Relaxed structures from a DFT study of a Si vacancy near the interface of SiO2 on 4H-SiC(11-20)

They can include metastable forms and reference structures, such as a clean host or a free molecule. Learned potentials proposed many of the starting structures, and made any amorphous part.

A periodic cell (C80H4O57Si105, charge -1, net moment 1 μB), relaxed in r2SCAN:
246
Lattice="10.6618 0 0 0 10.0772 0 0.455 0.5969 26.1351" pbc="T T T"
C 8.103 2.121 0.515
Si 2.805 0.162 0.621
C 2.824 2.085 0.581
C 6.418 9.527 0.61
Si 8.119 0.218 0.711
Si 4.572 5.195 0.717
C 4.552 7.085 0.654
C 10.05 7.229 0.733
Si 6.345 7.631 0.659
Si 1.019 2.642 0.77
Si 6.329 2.733 0.766
C 0.934 4.538 0.77
C 6.337 4.604 0.802
Si 9.92 5.358 0.78
C 1.086 9.521 0.751
Si 1.175 7.676 0.886
Si 9.02 2.737 2.139
Si 0.126 0.178 2.224
Si 5.448 0.158 2.162
Si 3.698 2.677 2.187
C 3.686 4.56 2.233
C 7.271 7.115 2.21
Si 9.046 7.777 2.232
C 3.674 9.624 2.19
C 9.014 9.666 2.221
C 5.463 2.046 2.251
C 0.119 2.062 2.258
C 9.028 4.628 2.257
Si 1.912 5.169 2.287
Si 7.249 5.231 2.301
Si 3.72 7.719 2.252
C 1.982 7.04 2.365
Si 2.8 0.175 3.749
C 2.793 2.067 3.736
C 8.134 2.095 3.715
C 6.357 9.621 3.715
Si 8.127 0.202 3.759
Si 1.012 2.688 3.796
Si 6.351 2.695 3.786
C 1.014 4.569 3.808
C 6.356 4.583 3.796
Si 4.584 5.204 3.786
Si 9.907 5.219 3.805
C 4.613 7.106 3.77
C 9.914 7.122 3.776
Si 1.034 7.726 3.823
Si 6.382 7.736 3.765
C 1.027 9.616 3.759
Si 0.132 0.175 5.311
Si 5.464 0.173 5.283
C 0.129 2.065 5.323
C 5.463 2.059 5.307
Si 3.69 2.695 5.294
Si 9.015 2.703 5.298
C 3.681 4.583 5.309
C 9.021 4.586 5.322
Si 1.914 5.209 5.335
C 1.921 7.105 5.341
C 7.255 7.112 5.299
Si 3.7 7.728 5.311
Si 9.021 7.739 5.318
C 3.687 9.617 5.286
C 9.014 9.63 5.295
Si 7.247 5.218 5.355
C 6.285 4.537 6.747
Si 2.8 0.173 6.836
Si 8.125 0.174 6.844
C 2.798 2.067 6.832
C 8.127 2.066 6.834
C 4.579 7.107 6.839
C 9.918 7.112 6.845
C 1.023 9.619 6.847
C 6.346 9.621 6.819
Si 1.018 2.697 6.866
Si 6.357 2.707 6.865
C 1.029 4.583 6.86
Si 4.592 5.216 6.866
Si 9.893 5.219 6.865
Si 1.026 7.73 6.867
Si 6.365 7.71 6.851
C 5.46 2.06 8.394
C 10.793 2.063 8.406
Si 3.686 2.691 8.377
Si 9 2.709 8.382
C 9.159 4.538 8.391
C 3.683 4.577 8.391
Si 1.909 5.209 8.403
C 1.916 7.107 8.4
C 7.252 7.237 8.373
Si 3.695 7.726 8.374
Si 9.012 7.709 8.384
C 3.684 9.615 8.377
C 9.024 9.623 8.379
Si 5.465 10.242 8.375
Si 10.792 10.253 8.39
C 2.788 2.061 9.909
C 8.119 2.062 9.926
Si 1.012 2.698 9.948
Si 6.345 2.671 9.937
Si 4.572 5.212 9.92
Si 9.897 5.218 9.918
C 4.584 7.098 9.903
C 9.924 7.11 9.927
Si 1.028 7.731 9.933
Si 6.371 7.702 9.901
C 1.014 9.623 9.936
C 6.341 9.616 9.928
Si 2.791 10.245 9.917
Si 8.121 10.243 9.912
C 1.032 4.584 9.956
C 6.252 4.499 10.124
Si 3.667 2.682 11.44
Si 3.702 7.711 11.43
C 5.437 2.053 11.5
C 10.771 2.083 11.517
Si 8.998 2.695 11.459
C 3.683 4.564 11.478
C 9.035 4.581 11.467
Si 1.922 5.212 11.486
Si 7.267 5.215 11.477
C 1.926 7.105 11.469
C 7.28 7.104 11.452
Si 9.048 7.737 11.457
C 3.674 9.6 11.462
C 9.005 9.623 11.459
Si 5.44 10.244 11.461
Si 10.78 10.261 11.475
C 2.731 2.035 12.925
C 4.648 7.036 12.908
C 8.081 2.049 13.002
Si 6.326 2.689 13.044
Si 4.597 5.158 13.009
Si 9.944 5.232 12.977
C 9.95 7.115 13.013
Si 1.069 7.745 13.014
Si 6.384 7.736 12.957
C 0.995 9.622 13.018
C 6.304 9.626 12.999
Si 2.763 10.233 12.993
Si 8.082 10.228 12.988
Si 1.013 2.726 13.066
C 1.074 4.623 13.065
C 6.378 4.571 13.052
Si 3.563 2.595 14.446
Si 8.969 2.733 14.447
Si 3.855 7.68 14.402
C 9.034 4.613 14.495
Si 7.281 5.301 14.52
C 2.071 7.208 14.541
C 7.259 7.161 14.515
Si 9.018 7.704 14.534
C 3.719 9.522 14.488
C 8.984 9.559 14.475
Si 10.693 10.218 14.518
C 5.351 2.04 14.577
C 10.713 2.037 14.595
C 3.721 4.5 14.603
Si 1.987 5.326 14.608
Si 5.447 10.221 14.586
H 8.49 9.939 15.378
H 2.869 2.085 15.645
O 4.752 7.264 15.747
O 0.96 5.061 15.846
O 3.055 9.481 15.817
O 5.473 2.698 15.891
O 6.432 5.017 15.893
Si 10.013 5.316 15.925
O 9.697 6.927 15.867
O 0.556 9.469 15.877
O 6.193 9.468 15.851
O 8.443 2.342 15.975
O 0.332 2.432 16.007
Si 4.984 4.288 15.997
Si 6.29 7.82 15.977
Si 1.78 8.409 15.962
Si 9.676 2.808 16.948
O 9.599 4.428 17.235
O 4.345 4.614 17.438
O 6.93 7.488 17.441
O 1.657 7.609 17.354
O 9.669 2.065 18.351
Si 7.161 8.128 18.921
Si 4.552 4.271 18.991
Si 1.733 7.79 18.95
O 8.608 8.874 18.979
O 3.315 8.019 19.224
O 5.857 9.071 19.154
O 4.021 2.793 19.286
O 6.119 4.326 19.364
O 0.636 8.919 19.362
O 3.684 10.417 19.63
O 1.397 6.471 19.84
Si 9.31 2.111 19.92
O 3.738 5.297 19.912
Si 4.405 9.019 19.859
Si 9.837 9.207 20.006
Si 3.301 1.742 20.247
O 1.713 2.012 20.246
O 7.758 2.447 20.166
O 7.189 7.09 20.154
O 9.689 0.66 20.475
O 10.162 3.206 20.742
Si 6.873 3.698 20.654
Si 2.46 5.703 20.804
Si 0.986 2.982 21.317
O 7.744 4.868 21.329
O 1.73 4.41 21.421
O 9.728 8.394 21.389
O 4.603 8.645 21.418
Si 7.175 6.351 21.594
O 3.721 1.782 21.804
O 5.8 3.256 21.755
O 3.018 6.617 22.024
O 5.656 6.351 22.167
Si 4.413 7.367 22.392
Si 5.002 2.21 22.672
O 8.11 7.002 22.738
O 1.014 2.293 22.79
Si 8.991 8.354 22.821
O 5.91 0.928 22.976
O 7.995 9.584 23.12
Si 7.2 0.668 23.921
O 8.083 2.033 23.919
O 4.415 7.896 23.911
O 4.536 2.901 24.04
O 10.046 3.774 24.041
O 10.137 8.284 23.965
Si 0.861 3.133 24.167
O 2.229 4.019 24.332
O 7.599 4.568 24.423
Si 8.647 3.309 24.747
Si 3.64 3.669 25.128
Si 3.965 8.356 25.385
Si 10.303 8.984 25.408
O 6.478 10.475 25.372
O 4.319 5.1 25.524
Si 7.769 5.8 25.5
O 7.449 7.425 25.455
O 0.967 9.962 25.522
O 3.873 9.996 25.476
O 9.147 10.119 25.517
O 0.761 2.455 25.635
H 6.019 2.891 25.733
O 9.38 5.658 25.671
O 2.474 7.75 25.697
H 1.917 5.531 26.036

A periodic cell (C80H4O57Si105, net moment 2 μB), relaxed in r2SCAN:
246
Lattice="10.6618 0 0 0 10.0772 0 0.455 0.5969 26.1351" pbc="T T T"
C 8.103 2.121 0.513
Si 2.804 0.163 0.615
C 2.823 2.085 0.579
C 6.418 9.526 0.605
Si 8.119 0.219 0.704
Si 4.571 5.195 0.709
C 4.551 7.085 0.653
C 10.05 7.229 0.732
Si 6.343 7.631 0.65
C 1.085 9.521 0.749
Si 1.019 2.641 0.762
Si 6.329 2.731 0.757
C 0.933 4.538 0.767
C 6.336 4.603 0.798
Si 9.921 5.36 0.771
Si 1.175 7.677 0.88
Si 9.02 2.737 2.128
Si 0.125 0.179 2.217
Si 5.448 0.157 2.152
C 5.462 2.045 2.248
Si 3.697 2.675 2.179
C 3.684 4.559 2.23
C 7.271 7.114 2.208
Si 3.719 7.719 2.244
Si 9.046 7.779 2.224
C 3.674 9.623 2.189
C 9.013 9.666 2.22
C 0.119 2.063 2.255
C 9.027 4.628 2.254
Si 1.911 5.17 2.278
Si 7.25 5.231 2.288
C 1.982 7.04 2.364
Si 2.8 0.174 3.742
C 2.793 2.066 3.734
C 8.134 2.095 3.714
C 6.358 9.619 3.714
Si 8.127 0.202 3.751
Si 1.011 2.687 3.788
Si 6.351 2.689 3.775
C 1.014 4.569 3.807
C 6.351 4.579 3.79
Si 4.579 5.205 3.774
Si 9.91 5.221 3.792
C 4.612 7.105 3.769
C 9.914 7.123 3.775
Si 1.035 7.728 3.816
Si 6.38 7.736 3.752
C 1.026 9.617 3.758
Si 0.134 0.176 5.305
Si 5.461 0.167 5.272
C 0.128 2.067 5.322
C 5.459 2.054 5.301
Si 3.685 2.689 5.288
Si 9.016 2.7 5.289
C 3.679 4.58 5.307
C 9.022 4.588 5.318
Si 1.908 5.212 5.328
Si 7.255 5.221 5.321
C 1.921 7.106 5.34
C 7.256 7.111 5.297
Si 3.698 7.728 5.303
Si 9.025 7.745 5.309
C 3.686 9.616 5.287
C 9.014 9.633 5.294
C 6.264 4.509 6.696
Si 2.802 0.174 6.835
Si 8.129 0.172 6.838
C 2.797 2.069 6.832
C 8.126 2.065 6.833
Si 9.901 5.232 6.841
C 4.58 7.106 6.84
C 9.919 7.118 6.845
Si 6.354 7.723 6.825
C 1.024 9.623 6.847
C 6.348 9.624 6.822
Si 1.017 2.695 6.861
Si 6.35 2.673 6.855
C 1.025 4.583 6.866
Si 4.568 5.218 6.86
Si 1.034 7.735 6.865
C 5.46 2.061 8.396
C 10.794 2.072 8.407
Si 3.683 2.69 8.378
Si 8.995 2.68 8.386
C 9.183 4.528 8.394
C 3.685 4.579 8.392
Si 1.909 5.214 8.407
C 1.918 7.11 8.401
C 7.261 7.305 8.378
Si 3.696 7.731 8.378
Si 9.047 7.733 8.389
C 3.684 9.618 8.378
C 9.026 9.632 8.381
Si 5.463 10.242 8.379
Si 10.799 10.256 8.392
C 2.789 2.064 9.909
C 8.12 2.062 9.931
Si 6.346 2.67 9.942
Si 4.576 5.214 9.923
Si 9.907 5.229 9.948
C 4.586 7.101 9.905
C 9.926 7.115 9.932
Si 1.036 7.736 9.94
Si 6.362 7.717 9.934
C 1.016 9.628 9.938
C 6.343 9.622 9.929
Si 2.794 10.247 9.923
Si 8.125 10.244 9.923
Si 1.013 2.697 9.956
C 1.031 4.585 9.954
C 6.27 4.504 10.114
Si 3.668 2.683 11.445
Si 3.703 7.714 11.439
C 5.44 2.056 11.501
C 10.773 2.086 11.519
Si 9.002 2.695 11.47
C 3.689 4.565 11.476
C 9.037 4.584 11.473
Si 1.926 5.216 11.494
Si 7.268 5.215 11.489
C 1.928 7.108 11.472
C 7.283 7.106 11.458
Si 9.05 7.743 11.47
C 3.675 9.603 11.465
C 9.007 9.626 11.463
Si 5.44 10.248 11.472
Si 10.783 10.263 11.483
C 2.735 2.038 12.927
C 4.649 7.038 12.912
C 8.085 2.051 13.004
Si 4.599 5.161 13.018
Si 9.949 5.236 12.99
C 9.952 7.119 13.017
Si 1.071 7.748 13.024
Si 6.385 7.738 12.97
C 0.996 9.624 13.021
C 6.306 9.628 13.003
Si 2.764 10.236 13.001
Si 8.083 10.231 12.998
Si 1.017 2.729 13.075
Si 6.33 2.691 13.053
C 1.079 4.626 13.066
C 6.38 4.573 13.053
Si 3.856 7.682 14.411
Si 3.566 2.597 14.453
Si 8.972 2.736 14.455
C 9.037 4.615 14.498
Si 7.286 5.302 14.527
C 2.073 7.21 14.545
C 7.261 7.162 14.519
Si 9.02 7.707 14.544
C 3.72 9.524 14.493
C 8.986 9.562 14.481
Si 10.696 10.222 14.526
C 5.355 2.041 14.581
C 10.717 2.04 14.6
C 3.724 4.502 14.605
Si 1.992 5.329 14.617
Si 5.448 10.223 14.596
H 8.493 9.94 15.384
H 2.865 2.083 15.645
O 4.756 7.262 15.748
O 0.962 5.059 15.847
O 3.059 9.48 15.821
O 5.469 2.697 15.894
O 6.435 5.012 15.892
Si 10.016 5.317 15.935
O 9.702 6.928 15.869
O 0.56 9.47 15.879
O 6.197 9.466 15.854
O 8.443 2.344 15.976
O 0.331 2.434 16.009
Si 4.985 4.289 16.008
Si 6.292 7.818 15.989
Si 1.782 8.409 15.974
Si 9.675 2.807 16.958
O 9.598 4.427 17.239
O 4.344 4.618 17.441
O 6.939 7.479 17.442
O 1.655 7.602 17.357
O 9.667 2.058 18.354
Si 7.168 8.12 18.927
Si 4.551 4.274 18.998
Si 1.734 7.786 18.957
O 8.613 8.868 18.976
O 3.315 8.023 19.218
O 5.862 9.058 19.152
O 4 2.804 19.29
O 6.121 4.314 19.359
O 0.638 8.916 19.362
O 3.705 10.422 19.62
O 1.401 6.466 19.843
Si 9.309 2.103 19.927
O 3.751 5.312 19.917
Si 4.41 9.017 19.857
Si 9.839 9.201 20.007
Si 3.297 1.737 20.245
O 1.706 1.989 20.247
O 7.757 2.437 20.171
O 7.198 7.081 20.159
O 9.688 0.653 20.479
O 10.163 3.201 20.742
Si 6.871 3.689 20.653
Si 2.465 5.698 20.807
Si 0.989 2.971 21.312
O 7.742 4.856 21.334
O 1.744 4.394 21.412
O 9.727 8.384 21.387
O 4.6 8.641 21.416
Si 7.177 6.341 21.598
O 3.713 1.774 21.804
O 5.794 3.249 21.751
O 3.016 6.61 22.033
O 5.658 6.347 22.171
Si 4.413 7.362 22.388
Si 4.997 2.203 22.666
O 8.113 6.991 22.745
O 1.012 2.288 22.79
Si 8.991 8.344 22.818
O 5.906 0.922 22.975
O 7.995 9.574 23.125
Si 7.196 0.661 23.913
O 8.082 2.025 23.919
O 4.419 7.893 23.91
O 4.535 2.893 24.039
O 10.045 3.774 24.043
O 10.138 8.277 23.964
Si 0.86 3.128 24.161
O 2.225 4.018 24.335
O 7.594 4.562 24.423
Si 8.646 3.304 24.736
Si 3.639 3.667 25.118
Si 3.965 8.355 25.376
Si 10.306 8.983 25.4
O 6.477 10.474 25.371
O 4.317 5.098 25.523
Si 7.768 5.799 25.489
O 7.448 7.424 25.454
O 0.972 9.959 25.521
O 3.874 9.995 25.476
O 9.152 10.118 25.519
O 0.758 2.452 25.634
H 6.016 2.885 25.73
O 9.378 5.659 25.668
O 2.476 7.747 25.698
H 1.916 5.53 26.032

A periodic cell (C80H4O57Si105, charge -2, net moment 2 μB), relaxed in r2SCAN:
246
Lattice="10.6618 0 0 0 10.0772 0 0.455 0.5969 26.1351" pbc="T T T"
C 8.101 2.12 0.511
Si 2.803 0.16 0.625
C 2.82 2.083 0.579
C 6.416 9.525 0.609
Si 8.117 0.216 0.712
Si 4.569 5.192 0.716
C 4.551 7.083 0.652
C 10.048 7.227 0.731
Si 6.344 7.629 0.658
Si 1.016 2.64 0.774
Si 6.325 2.731 0.764
C 0.93 4.536 0.766
C 6.333 4.603 0.788
Si 9.917 5.355 0.779
C 1.084 9.519 0.752
Si 1.173 7.674 0.889
Si 9.017 2.737 2.143
Si 0.124 0.177 2.228
Si 5.447 0.157 2.165
C 5.461 2.043 2.244
Si 3.696 2.675 2.19
C 3.682 4.558 2.227
C 7.269 7.112 2.204
Si 9.043 7.775 2.235
C 3.673 9.62 2.189
C 9.013 9.664 2.219
C 0.116 2.06 2.257
C 9.024 4.627 2.251
Si 1.909 5.165 2.289
Si 7.243 5.226 2.295
Si 3.719 7.715 2.256
C 1.98 7.037 2.364
C 2.791 2.064 3.733
C 8.132 2.094 3.713
C 6.356 9.617 3.712
Si 2.8 0.173 3.754
Si 8.124 0.202 3.762
Si 1.011 2.687 3.8
Si 6.346 2.697 3.788
C 1.008 4.567 3.805
C 6.356 4.582 3.772
Si 4.584 5.197 3.788
Si 9.901 5.215 3.806
C 4.611 7.102 3.768
C 9.912 7.12 3.774
Si 1.032 7.722 3.827
Si 6.381 7.733 3.766
C 1.025 9.613 3.759
Si 0.131 0.174 5.315
Si 5.462 0.179 5.285
C 0.129 2.063 5.323
C 5.462 2.054 5.303
Si 3.695 2.697 5.296
Si 9.013 2.705 5.303
C 3.673 4.582 5.304
C 9.017 4.586 5.316
Si 1.917 5.203 5.335
C 1.919 7.102 5.34
C 7.252 7.108 5.292
Si 3.7 7.722 5.316
Si 9.014 7.735 5.319
C 3.686 9.613 5.285
C 9.012 9.629 5.294
Si 7.221 5.2 5.365
Si 2.804 0.173 6.84
Si 8.119 0.181 6.844
C 2.8 2.067 6.832
C 8.125 2.07 6.833
C 6.31 4.559 6.753
C 4.579 7.102 6.837
C 9.916 7.111 6.845
Si 6.356 7.71 6.839
C 1.024 9.617 6.847
C 6.345 9.622 6.819
Si 1.023 2.696 6.869
Si 6.356 2.758 6.864
C 1.031 4.582 6.861
Si 4.634 5.196 6.862
Si 9.895 5.216 6.857
Si 1.028 7.726 6.87
C 5.468 2.074 8.396
C 10.797 2.061 8.407
Si 3.7 2.699 8.379
Si 8.997 2.699 8.388
C 9.196 4.523 8.395
C 3.698 4.579 8.393
Si 1.928 5.204 8.408
C 1.919 7.105 8.401
C 7.252 7.29 8.376
Si 3.703 7.72 8.378
Si 9.027 7.72 8.388
C 3.688 9.615 8.377
C 9.024 9.628 8.38
Si 5.469 10.26 8.38
Si 10.794 10.254 8.393
C 2.792 2.061 9.91
C 8.119 2.065 9.93
Si 1.018 2.698 9.95
Si 6.351 2.753 9.938
Si 4.642 5.19 9.925
Si 9.901 5.213 9.934
C 4.586 7.095 9.907
C 9.923 7.108 9.931
Si 1.031 7.727 9.935
Si 6.365 7.702 9.919
C 1.016 9.62 9.937
C 6.34 9.619 9.931
Si 2.796 10.246 9.918
Si 8.115 10.252 9.917
C 1.037 4.583 9.959
C 6.317 4.551 10.062
Si 3.678 2.689 11.44
Si 7.237 5.194 11.446
Si 3.705 7.707 11.426
C 5.441 2.053 11.499
C 10.773 2.082 11.519
Si 8.998 2.699 11.458
C 3.681 4.567 11.478
C 9.034 4.581 11.477
Si 1.933 5.207 11.489
C 1.926 7.104 11.471
C 7.279 7.103 11.461
Si 9.04 7.734 11.46
C 3.675 9.598 11.463
C 9.006 9.623 11.46
Si 5.441 10.257 11.461
Si 10.779 10.261 11.474
C 2.733 2.036 12.928
C 4.649 7.034 12.91
C 8.082 2.049 13.004
Si 6.324 2.695 13.04
Si 4.604 5.152 13.003
Si 9.939 5.229 12.979
C 9.949 7.114 13.017
Si 1.067 7.743 13.011
Si 6.386 7.734 12.956
C 0.996 9.621 13.02
C 6.305 9.625 13.002
Si 2.765 10.234 12.989
Si 8.081 10.229 12.986
Si 1.016 2.727 13.064
C 1.071 4.624 13.071
C 6.383 4.572 13.077
Si 3.566 2.597 14.445
Si 8.967 2.734 14.445
Si 3.856 7.679 14.398
C 9.034 4.613 14.505
Si 7.276 5.297 14.528
C 2.071 7.208 14.541
C 7.259 7.161 14.521
Si 9.017 7.703 14.533
C 3.721 9.521 14.486
C 8.985 9.559 14.476
Si 10.693 10.218 14.514
C 5.353 2.04 14.577
C 10.712 2.037 14.595
C 3.72 4.502 14.606
Si 1.988 5.324 14.606
Si 5.448 10.224 14.582
H 8.49 9.939 15.377
H 2.876 2.088 15.648
O 4.749 7.268 15.752
O 3.054 9.485 15.817
O 5.486 2.707 15.89
O 6.434 5.035 15.921
O 0.963 5.066 15.852
Si 10.015 5.318 15.924
O 9.697 6.929 15.873
O 0.555 9.471 15.879
O 6.19 9.47 15.856
O 8.445 2.343 15.979
O 0.336 2.431 16.01
Si 4.989 4.294 15.99
Si 6.288 7.822 15.971
Si 1.781 8.412 15.952
Si 9.68 2.813 16.944
O 9.607 4.43 17.242
O 4.341 4.61 17.437
O 6.924 7.497 17.446
O 1.66 7.617 17.354
O 9.671 2.069 18.351
Si 1.735 7.792 18.945
Si 7.16 8.134 18.918
Si 4.554 4.269 18.983
O 8.609 8.88 18.984
O 3.318 8.016 19.229
O 5.86 9.081 19.167
O 4.029 2.79 19.291
O 6.12 4.326 19.363
O 0.64 8.92 19.367
O 3.674 10.415 19.63
O 1.4 6.472 19.836
Si 9.312 2.115 19.917
O 3.74 5.292 19.913
Si 4.404 9.021 19.861
Si 9.84 9.211 20.007
Si 3.302 1.743 20.248
O 1.714 2.017 20.246
O 7.76 2.449 20.172
O 7.189 7.094 20.153
O 9.694 0.665 20.475
O 10.163 3.209 20.742
Si 6.871 3.699 20.654
Si 2.462 5.704 20.8
Si 0.986 2.985 21.318
O 7.741 4.871 21.328
O 1.73 4.414 21.419
O 9.731 8.398 21.39
O 4.598 8.651 21.422
Si 7.174 6.355 21.591
O 3.722 1.777 21.804
O 5.797 3.257 21.754
O 3.018 6.619 22.021
O 5.655 6.357 22.165
Si 4.41 7.371 22.395
Si 5.002 2.211 22.674
O 8.112 7.005 22.733
O 1.015 2.293 22.789
Si 8.992 8.357 22.822
O 5.914 0.931 22.974
O 7.994 9.586 23.114
Si 7.203 0.67 23.923
O 8.086 2.034 23.913
O 4.41 7.896 23.912
O 4.531 2.901 24.037
O 10.046 3.772 24.037
O 10.137 8.287 23.964
Si 0.861 3.132 24.169
O 2.229 4.017 24.326
O 7.603 4.569 24.412
Si 8.647 3.309 24.75
Si 3.637 3.667 25.132
O 7.447 7.426 25.447
Si 3.963 8.355 25.39
Si 10.301 8.984 25.413
O 6.477 10.475 25.369
O 4.314 5.101 25.517
Si 7.766 5.8 25.495
O 0.963 9.964 25.522
O 3.871 9.995 25.474
O 9.142 10.118 25.513
O 0.76 2.454 25.634
H 6.022 2.89 25.726
O 9.379 5.659 25.664
O 2.47 7.751 25.695
H 1.916 5.529 26.034

A periodic cell (C80H4O57Si105, net moment 2 μB), relaxed in r2SCAN:
246
Lattice="10.6618 0 0 0 10.0772 0 0.455 0.5969 26.1351" pbc="T T T"
C 8.083 2.124 0.54
Si 2.782 0.165 0.628
C 2.805 2.089 0.596
C 6.397 9.528 0.633
Si 8.097 0.221 0.729
Si 4.552 5.199 0.746
C 4.528 7.087 0.674
Si 6.319 7.633 0.692
Si 1 2.645 0.78
Si 6.31 2.736 0.792
C 0.913 4.541 0.8
Si 9.9 5.362 0.811
C 10.023 7.232 0.762
C 1.062 9.524 0.766
C 6.319 4.607 0.859
Si 1.15 7.679 0.902
Si 0.102 0.182 2.235
Si 5.425 0.16 2.177
Si 3.676 2.679 2.2
Si 8.999 2.74 2.154
C 3.651 9.628 2.204
C 8.99 9.669 2.244
C 0.098 2.066 2.273
C 5.441 2.05 2.279
C 3.666 4.563 2.266
C 9.007 4.631 2.296
Si 1.892 5.173 2.31
C 7.241 7.119 2.262
Si 3.692 7.723 2.263
Si 9.018 7.782 2.26
Si 7.229 5.236 2.359
C 1.954 7.044 2.389
C 8.11 2.098 3.735
C 6.332 9.626 3.741
Si 2.775 0.178 3.756
Si 8.103 0.205 3.772
C 2.772 2.07 3.752
Si 0.991 2.689 3.807
Si 6.329 2.698 3.807
C 1.001 4.571 3.842
Si 4.555 5.21 3.815
Si 9.89 5.224 3.832
C 4.578 7.108 3.791
C 9.879 7.125 3.816
Si 1 7.729 3.84
Si 6.345 7.742 3.81
C 1.002 9.618 3.774
C 6.329 4.589 3.885
Si 0.11 0.176 5.318
Si 5.437 0.187 5.288
C 0.105 2.066 5.334
C 5.44 2.081 5.33
Si 3.663 2.695 5.307
Si 8.995 2.7 5.304
C 8.996 4.587 5.347
Si 3.655 7.731 5.313
C 3.663 9.621 5.297
C 8.991 9.633 5.311
C 3.683 4.583 5.359
Si 1.881 5.213 5.373
Si 7.235 5.22 5.429
C 1.869 7.107 5.369
C 7.22 7.116 5.383
Si 8.985 7.747 5.356
Si 2.776 0.172 6.84
Si 8.111 0.181 6.846
C 2.768 2.068 6.838
C 8.11 2.064 6.843
C 4.535 7.099 6.83
C 6.327 9.655 6.824
Si 0.989 2.697 6.872
Si 6.34 2.683 6.878
C 0.958 4.587 6.901
Si 4.603 5.211 6.903
Si 9.815 5.218 6.902
C 9.824 7.115 6.918
Si 0.978 7.732 6.901
Si 6.272 7.78 6.893
C 0.997 9.619 6.857
C 6.44 4.591 7.054
C 5.439 2.061 8.394
C 10.771 2.077 8.411
Si 3.666 2.687 8.374
Si 8.984 2.682 8.392
C 3.668 4.571 8.387
C 8.805 4.584 8.402
C 7.235 4.768 8.404
Si 1.894 5.21 8.406
C 1.911 7.104 8.402
Si 3.687 7.725 8.368
C 3.676 9.614 8.369
C 9.008 9.649 8.385
Si 5.448 10.258 8.37
Si 10.783 10.259 8.394
Si 8.973 7.774 8.502
Si 6.505 7.744 9.728
C 6.461 4.567 9.751
C 4.674 7.092 9.832
C 2.78 2.057 9.899
C 8.123 2.06 9.933
Si 1.006 2.691 9.949
Si 6.353 2.669 9.917
C 0.995 4.575 9.923
Si 4.644 5.203 9.858
Si 9.861 5.207 9.906
C 9.952 7.096 9.946
Si 1.048 7.729 9.934
C 1.014 9.621 9.928
C 6.368 9.626 9.878
Si 2.792 10.242 9.91
Si 8.131 10.259 9.922
Si 3.684 2.676 11.415
C 3.737 4.56 11.41
Si 1.949 5.208 11.443
Si 7.287 5.204 11.372
C 1.978 7.101 11.438
C 7.309 7.095 11.363
Si 3.766 7.704 11.384
C 3.7 9.594 11.432
Si 5.464 10.237 11.427
C 5.457 2.058 11.462
C 10.781 2.076 11.512
Si 9.013 2.687 11.462
C 9.048 4.57 11.452
Si 9.073 7.73 11.462
C 9.021 9.617 11.45
Si 10.794 10.255 11.473
C 2.755 2.03 12.898
C 6.398 4.567 12.942
C 4.678 7.03 12.868
Si 6.409 7.729 12.892
C 8.098 2.041 12.99
Si 6.348 2.684 13.013
C 1.112 4.618 13.025
Si 4.621 5.154 12.965
Si 9.976 5.227 12.953
C 9.988 7.109 12.995
Si 1.11 7.738 12.996
C 1.023 9.614 13
C 6.327 9.62 12.959
Si 2.789 10.225 12.972
Si 8.102 10.222 12.981
Si 1.038 2.721 13.054
Si 3.588 2.588 14.422
Si 8.991 2.726 14.433
Si 7.311 5.295 14.435
Si 3.886 7.672 14.37
C 5.376 2.034 14.546
C 9.059 4.605 14.456
C 2.105 7.199 14.519
C 7.289 7.154 14.452
Si 9.047 7.697 14.513
C 3.745 9.514 14.463
C 9.01 9.553 14.461
Si 10.722 10.211 14.505
C 10.739 2.032 14.582
C 3.75 4.492 14.562
Si 2.017 5.32 14.579
Si 5.473 10.212 14.556
H 8.522 9.927 15.368
H 2.886 2.08 15.616
O 4.788 7.248 15.705
O 0.977 5.048 15.802
O 6.458 4.989 15.795
O 9.715 6.918 15.845
O 3.089 9.469 15.792
O 6.228 9.453 15.809
O 5.479 2.68 15.868
Si 10.031 5.308 15.899
Si 6.324 7.805 15.939
Si 1.812 8.398 15.95
O 0.588 9.458 15.855
O 8.46 2.34 15.954
O 0.349 2.42 15.995
Si 5.01 4.278 15.965
Si 9.691 2.802 16.938
O 9.617 4.424 17.206
O 1.676 7.602 17.34
O 4.398 4.621 17.408
O 6.961 7.467 17.401
O 9.67 2.068 18.341
Si 1.721 7.796 18.941
Si 7.167 8.092 18.899
Si 4.558 4.299 18.977
O 8.601 8.859 18.973
O 5.856 9.017 19.126
O 3.285 8.081 19.229
O 3.936 2.865 19.295
O 0.612 8.909 19.342
O 6.122 4.298 19.363
O 3.793 10.473 19.62
O 1.402 6.468 19.823
Si 9.317 2.113 19.915
O 3.779 5.38 19.866
Si 4.418 9.032 19.857
Si 9.823 9.204 20.003
O 7.197 7.054 20.134
O 7.768 2.445 20.173
Si 3.301 1.756 20.251
O 1.7 1.94 20.266
O 9.683 0.658 20.463
O 10.18 3.209 20.726
Si 6.873 3.687 20.662
Si 2.483 5.708 20.773
Si 1.002 2.969 21.302
O 7.735 4.858 21.348
O 1.795 4.375 21.357
O 9.718 8.407 21.398
O 4.602 8.652 21.417
Si 7.169 6.345 21.59
O 3.704 1.801 21.814
O 5.801 3.242 21.762
O 3.014 6.613 22.014
O 5.65 6.358 22.166
Si 4.404 7.37 22.387
Si 4.987 2.216 22.684
O 8.095 7.009 22.737
O 1.004 2.322 22.797
Si 8.974 8.359 22.826
O 5.879 0.926 23.007
O 7.979 9.588 23.142
Si 7.174 0.665 23.939
O 8.053 2.035 23.95
O 4.389 7.89 23.916
O 10.111 8.28 23.984
O 4.521 2.918 24.051
O 10.018 3.78 24.062
Si 0.841 3.148 24.174
O 2.207 4.039 24.356
O 7.567 4.572 24.47
Si 8.623 3.312 24.767
Si 3.622 3.679 25.137
Si 3.942 8.352 25.388
Si 10.277 8.983 25.423
O 6.456 10.468 25.397
Si 7.75 5.8 25.544
O 7.435 7.423 25.501
O 0.946 9.957 25.54
O 3.85 9.993 25.49
O 9.127 10.122 25.542
O 0.744 2.462 25.644
O 4.305 5.104 25.557
O 9.361 5.651 25.708
O 2.453 7.747 25.72
H 5.994 2.897 25.763
H 1.892 5.54 26.065
